| formula | space group | system | method | remark | result |
|---|---|---|---|---|---|
| β-silicon nitride | - | Si_N–Mg_Si center, charge +3, on the N site with 3 Si at 1.73 to 1.74 Å, atom: Si with 3 N at 1.71 to 1.76 Å, 1.7 Å from the defect | PBEsol ΔSCF on r2SCAN geometries | such values missed their lab check; the frozen core may make Si's shifts 10 to 20% too large | Si 2p BE shift vs. pristine crystal 0.98 eV |
| (101) surface of α-cristobalite SiO₂ bearing 2.4 trimethylsiloxy and 2.4 OH groups per square nanometer | - | surface O atom (bonded to H and Si, and to Al of the adsorbate; 3.4 Å below the adsorbate-free surface's top heavy atom) beside intact adsorbed AlMeCl2, 0.61 nm⁻² coverage | HSE06 ΔSCF on r2SCAN+rVV10 geometries | its lab check passed, but had no case like this; one of several forms of this termination | O 1s binding energy (referenced to the vacuum level of the adsorbate-free surface, calibrated to one measured line) 539.44 eV; O 1s CLS relative to the substrate component 2.21 eV |
| non-crystalline In-Ga oxide of metal composition In:Ga = 1:2 | - | Ga atom (bonded to 5 O; 2.64 Å from the defect) at interstitial H (charge +1; as a hydroxyl; nearest metals Ga at 2.6 Å, Ga at 2.6 Å, Ga at 2.7 Å, Ga at 3.1 Å and In at 3.3 Å) | HSE06 on r2SCAN geometries | such values missed their lab check; a learned potential made the glass; includes a lasting rearrangement of the glass | C_Q (e²qQ/h) of ⁷¹Ga -13.5 MHz |
| SiN:H (Si-rich, amorphous, H content 13 at.%, model Si₅₂N₅₆H₁₆) | - | one NH3 molecule | r2SCAN on r2SCAN+rVV10 geometries | not checked against measurements; the glass is a bond-switching model; for the intact gas, which may also react with the glass; in some cells the gas only turns or shifts at the saddle, or a lower path may be missing, or the gas reacts beyond the saddle, or one of the path's saddles is unconfirmed, so the barrier may be too low | overall permeation barrier along the optimal minimum-energy path (MEP) through the glass, referenced to the isolated gas species (5-cell median) 3.47 eV; migration barrier from the lowest-energy site to the highest saddle point on the most favorable path through the glass, median across 5 simulation cells 3.81 eV |
| interstitial hydrogen near the interface of amorphous SiO₂ on (010) β-Ga₂O₃ | - | depth of 1.6 Å in amorphous SiO₂ from interface 2, 1 O neighbor(s) in charge state +1, 1 Ga neighbor(s) in charge state -1 | HISS | one site in one model; a metastable level in HSE06; includes a wider rearrangement of the stack; the H stays a proton, with its electrons on the stack's own atoms; its depth differs with its charge; the same calculation in HSE06 missed its lab check | thermodynamic transition level ε(0/-1) relative to the β-Ga₂O₃ VBM 2.81 eV |
| reaction CoCp(CO)2(g) + 5/14 (CH3)3CNH2(g) → Co(s) + 15/14 CpH(g) + 5/14 CH3C(CH2)NH2(g) + 2 CO(g) | - | - | r2SCAN+rVV10//rev-vdW-DF2 | this method missed its lab check, putting depositions too far uphill | reaction energy (electronic) 2.42 eV; ΔG_rxn (200 °C, each gas at 1 bar) 0.76 eV; ΔG_rxn (300 °C, each gas at 1 bar) 0.45 eV; ΔG_rxn (400 °C, each gas at 1 bar) 0.15 eV |
| α-phase AlF₃(112̄0) | - | reaction Al* + 3 F* + HCOOH(g) → Al vacancy + AlF2(HCOO)(g) + HF(g) at a top Al atom (originally bonded to 5 F), periodic surface cell, 1.39 nm² in area | rev-vdW-DF2//r2SCAN+rVV10 | r2SCAN+rVV10 missed its lab check on which materials etch | overall energy of reaction per atom etched 3.26 eV |
| low-density non-crystalline InGaZnO₄ (mass density 5.24 g/cm³) | - | Ga atom (neighbours O at 1.80, 1.80, 1.81 and 1.97 Å; nearest metal In at 3.00 Å; 2.84 Å from the defect) at an O vacancy (charge +2; the missing O was bonded to 1 In and 2 Ga; nearest metals Ga at 2.0 Å, In at 2.6 Å, Zn at 2.8 Å, Ga at 2.8 Å and Ga at 3.2 Å) | HSE06 ΔSCF on r2SCAN geometries | not checked against measurements; a learned potential made the glass; includes a lasting rearrangement of the glass; without the cell's charged background, about 0.2 eV higher per unit of positive charge | core-electron binding energy shift ΔCEBE of Ga 2p from the Ga mean in the defect-free film -0.39 eV |
| gallium arsenide | F4̄3m | Ni substituting for Ga at the As core of a 90° Shockley partial, Burgers vector 1/6⟨112⟩, line along ⟨110⟩, glide plane (111), core structure: glide set, with the double-period reconstruction, one defect per 16.0 Å of line | r²SCAN | - | shortest interatomic distance to Ni at the core in charge state -2 2.28 Å; Löwdin Q(Ni), core site, charge state -2 0.62 e; Hirshfeld magnetic moment of Ni at the dislocation core in charge state -2 0.66 μB; distance of the lowest-energy site from the dislocation core centre, charge state -2 1.2 Å; Voronoi excess volume, before segregation, of its most favourable core site at charge -2 3.0 % |
| pristine copper (100) substrate | - | surface Cu atom (bonded to 8 Cu, and to Si of the adsorbate; level with the adsorbate-free surface's top heavy atom) beside reacted trisilylamine (split into H8NSi3 (on Cu) and H (on Cu)), 0.99 nm⁻² coverage | PBEsol ΔSCF on r2SCAN+rVV10 geometries | its lab check passed, but had no case like this; other products may be lower | Cu 2p3/2 core-level binding energy (CLBE, Fermi-level reference, aligned to one measured peak) 932.72 eV; Cu 2p3/2 CLS relative to the substrate component -0.09 eV |
| AlSb (F-43m) with Te replacing 1.56% of the Sb atoms (2.7×10²⁰ cm⁻³) | - | ordered neutral dopants, r2SCAN+rVV10 lattice parameters of the pristine host, spin-orbit coupling neglected | r²SCAN | not checked against measurements | Fermi level position above the conduction band edge of the undoped host in the rigid-band approximation (RBA) at the same electron count 0.114 eV; N(E_F) of the undoped host with rigid bands filled to the same electron concentration 3.5e+21 per eV per cm³ |
| bixbyite indium(III) oxide | - | Zr_In–Mg_In center, charge 0, on the In site with 6 O at 2.18 Å and the In site with 6 O at 2.13 to 2.23 Å, atom: Mg with 6 O at 2.11 to 2.23 Å, part of the defect | r²SCAN | - | ground-state partial charge on magnesium from Bader analysis 1.70 e |